Calculated properties

HSE06 predicts that a defect pair of B replacing Si and Mg replacing Si in 4H-SiC (4H polytype, charge -2, spin 1/2, on the quasi-cubic site of Si and the quasi-cubic site of Si, about C1 symmetry, nucleus: C with 4 Si at 1.87 to 1.90 Å, 2.88 Å from the atom with the most spin) has a principal ¹³C hyperfine coupling constant of smallest magnitude of 7.26 MHz, an intermediate-magnitude principal value of the ¹³C hyperfine tensor of 7.46 MHz, an A(¹³C) principal value (largest in magnitude) of 26.1 MHz and a core-polarization correction to the ¹³C Fermi-contact hyperfine coupling of -6.69 MHz.